Compound & Symmetry & Functional & Result \\
\hline
VMo3Rh6 & P21/m & DFT-r2SCAN & D(E$_F$) 0.68 per eV per atom \\
NiGaSb & F-43m & DFT-HSE06 & computed E$_g$ (with SOC) 0.00 eV \\
Y$_4$CP & #15 & r2SCAN+rVV10 & stiffness coefficient c$_{11}$ 135 GPa; stiffness coefficient c$_{12}$ 32.1 GPa; stiffness coefficient c$_{13}$ 34.0 GPa; stiffness coefficient c$_{22}$ 89.1 GPa; stiffness coefficient c$_{23}$ 25.2 GPa; stiffness coefficient c$_{33}$ 157 GPa \\
Al$_3$AuHf$_4$ & #25 & DFT-r2SCAN & Im ε$_{inter}$ at ħω = 3 eV 13; Im ε$_{inter}$ at ħω = 5 eV 10 \\
Os$_2$ZnO$_6$ & #136 & DFT-r2SCAN & CBM effective mass 1.40 m₀ \\
InCo$_2$La$_2$ & #71 & DFT-r2SCAN & intraband plasma frequency 2.47 eV; v$_F$,rms 2.38 ×10⁵ m/s; ρλ 20.7 ×10⁻¹⁶ Ω m²; ħω_p,min 2.18 eV; largest principal value of ω$_p$ 2.90 eV; best-axis ρλ 15.8 ×10⁻¹⁶ Ω m² \\
Ga$_6$Pt$_9$Ca$_2$ & #191 & DFT-r2SCAN & average QTAIM atomic volume of Ca 14.0 Å3; average QTAIM atomic volume of Pt 23.4 Å3; average QTAIM atomic volume of Ga 13.1 Å3 \\
BaAg8Te6 & R-3 & r2SCAN+rVV10 & Ag-4d N(E$_F$) per eV per Ag atom 0.17; Ba-5d N(E$_F$) per eV per Ba atom 0.25; Te-5s N(E$_F$) per eV per Te atom 0.013; Te-5p N(E$_F$) per eV per Te atom 1.10 \\
PdBa$_4$SI$_2$ & #10 & DFT-HSE06 & computed VBM–CBM gap 0.0 eV \\
VMn11Ga2Al2 & R-3m & DFT-r2SCAN & stiffness coefficient c$_{11}$ 202 GPa; stiffness coefficient c$_{12}$ 55.3 GPa; stiffness coefficient c$_{13}$ 26.4 GPa; stiffness coefficient c$_{33}$ 228 GPa; stiffness coefficient c$_{44}$ 47.6 GPa; stiffness coefficient c$_{14}$ 35.7 GPa \\
Cu$_6$BaGe$_2$ & #123 & DFT-r2SCAN & absorption cross section per particle volume (C$_{abs}$/V) for a small sphere immersed in water, 400 to 700 nm 28 μm²/μm³; absorption cross section per particle volume (C$_{abs}$/V) for a small sphere immersed in water, 700 to 1350 nm 5.9 μm²/μm³ \\
ZnPtMg & #74 & DFT-r2SCAN & stiffness coefficient c$_{44}$ 71.2 GPa; stiffness coefficient c$_{55}$ 62.6 GPa; stiffness coefficient c$_{66}$ 37.6 GPa \\